Simulation summary

Task: estimate the r2SCAN+rVV10 result for SrSn2Se3 (Pmc21).
Answer: mh* (∥ b) 0.25 m_0, c-axis hole effective mass 0.30 m_0 and hole effective mass along the a axis 1.2 m_0

Q: What does r2SCAN+rVV10 give for SrAuScTe3 (#11)?
A: The mh* (∥ b) is 0.13 m_0, the hole effective mass at 20 degrees from the direction perpendicular to the bc plane is 0.82 m_0 and the hole effective mass at 13° from [10−1] is 1.4 m_0.

Task: estimate the r2SCAN+rVV10 result for Ba2OSe (#122).
Answer: mh* (ab plane) 2.1 m_0 and c-axis hole effective mass 5.5 m_0

Q: What does r2SCAN+rVV10 give for Fr4Ca3Br10 (I4/mmm)?
A: The mh* (ab plane) is 2.9 m_0 and the c-axis hole effective mass is 40 m_0.

Task: estimate the r2SCAN result for SrZr4N6 (#63).
Answer: hole effective mass along the a axis 0.67 m_0, mh* (∥ b) 2.2 m_0 and c-axis hole effective mass 7.9 m_0

Q: What does r2SCAN+rVV10 give for C13H14ClN3O2 (#4)?
A: The hole mass 3° off the a-axis is 6.1 m_0, the hole effective mass at 3° from the normal to the ab plane is 11 m_0 and the mh* (∥ b) is 24 m_0.

Q: What does r2SCAN+rVV10 give for K4CuAgSb2 (#12)?
A: The hole effective mass at 18° from [101] is 1.6 m_0, the mh* (∥ b) is 2.0 m_0 and the hole effective mass at 3° from [10−1] is 2.5 m_0.

Task: estimate the r2SCAN+rVV10 result for KPrSiS4 (#4).
Answer: mh* (∥ b) 0.37 m_0, hole mass 34° off the a-axis 15 m_0 and hole effective mass at 34° from the normal to the ab plane 43 m_0

Q: What does r2SCAN+rVV10 give for CdTe (#181)?
A: The mh* (ab plane) is 0.32 m_0 and the c-axis hole effective mass is 0.40 m_0.
Experiment gives CdTe (F-43m) a hole mass of 0.72 m_e.

Task: estimate the r2SCAN+rVV10 result for CaSn4Te5 (#139).
Answer: mh* (ab plane) 0.050 m_0 and c-axis hole effective mass 0.24 m_0

Task: estimate the r2SCAN+rVV10 result for C12H9Cl2N5OZn2 (#15).
Answer: c-axis hole effective mass 2.1 m_0 and mh* (∥ b) 30 m_0

Task: estimate the r2SCAN+rVV10 result for In2Ga3As3S3 (#25).
Answer: hole effective mass along the a axis 0.41 m_0, c-axis hole effective mass 3.5 m_0 and mh* (∥ b) 38 m_0

Task: estimate the r2SCAN+rVV10 result for TlAg2YBr6 (#146).
Answer: mh* (ab plane) 1.4 m_0 and c-axis hole effective mass 0.88 m_0

Q: What does r2SCAN+U give for CoNb3(PO4)6 (#1)?
A: The hole effective mass at 11° from the normal to the ab plane is 11 m_0, the hole effective mass at 25° from [10−1] is 15 m_0 and the mh* (10° from b) is 21 m_0.

Q: What does r2SCAN+U give for Cr3BO6 (#62)?
A: The hole effective mass along the a axis is 13 m_0, the c-axis hole effective mass is 38 m_0 and the mh* (∥ b) is 42 m_0.

Task: estimate the r2SCAN result for AcPuN3 (#12).
Answer: mh* (∥ b) 1.1 m_0, hole effective mass at 3° from the c axis 11 m_0 and hole effective mass at 3 degrees from the direction perpendicular to the bc plane 35 m_0

Task: estimate the r2SCAN result for AcZn2VN4 (#121).
Answer: mh* (ab plane) 0.61 m_0 and c-axis hole effective mass 1.4 m_0

Task: estimate the r2SCAN+rVV10 result for KBBr3 (#14).
Answer: mh* (∥ b) 2.0 m_0, hole effective mass at 4 degrees from the direction perpendicular to the bc plane 6.0 m_0 and hole effective mass at 4° from the c axis 13 m_0

Q: What does r2SCAN+rVV10 give for Cs2RbGe2Br7 (#12)?
A: The hole effective mass along the a axis is 0.14 m_0 and the mh* (∥ b) is 0.15 m_0.

Task: estimate the r2SCAN result for NaLiMnSe2 (P3m1).
Answer: mh* (ab plane) 3.7 m_0 and c-axis hole effective mass 2.2 m_0

Q: What does r2SCAN+U give for FeTaO4 (#13)?
A: The hole effective mass at 20° from [10−1] is 1.6 m_0, the hole effective mass at 23 degrees from the direction perpendicular to the bc plane is 2.1 m_0 and the mh* (∥ b) is 5.4 m_0.

Q: What does r2SCAN+U give for KMn(CO3)(PO4) (P21)?
A: The mh* (∥ b) is 1.6 m_0 and the effective mass of holes in the [101] direction is 4.3 m_0.

Q: What does r2SCAN+rVV10 give for Tl2NpI2Cl4 (C2/m)?
A: The hole effective mass at 10° from the normal to the ab plane is 2.0 m_0, the hole mass 10° off the a-axis is 7.3 m_0 and the mh* (∥ b) is 9.2 m_0.

Q: What does r2SCAN+U+rVV10 give for TlIn2TiI6 (#1)?
A: The hole effective mass at 6° from [10−1] is 2.1 m_0, the effective hole mass at 7 degrees from the direction perpendicular to the a–c plane is 3.2 m_0 and the hole effective mass at 7° from [101] is 7.0 m_0.